formula  symmetry  theory  magnetic moment [μB per atom]
Cu24AsSe9S2  No. 1  r²SCAN  0.0
CdGa2SiP4  No. 121  r²SCAN  0.0
LiAlAs4  F222  r2SCAN+rVV10  0.0
Pt8Cu3Ag5  No. 166  r2SCAN+rVV10  0.0
Zr2TaSi2  No. 65  r²SCAN  0.0
Bi8InSe12  No. 164  r2SCAN+rVV10  0.0
titanium digermanide  No. 63  DFT-LDA  0.0
Lu2AgGa  No. 225  r²SCAN  0.0
arsenic trioxide  No. 56  r²SCAN  0.0
ZrZnAlGe  No. 47  r²SCAN  0.0
Ba2LuZrHO5  No. 26  r²SCAN  0.0
Hf4Cd3PbN2  No. 164  DFT-LDA  0.0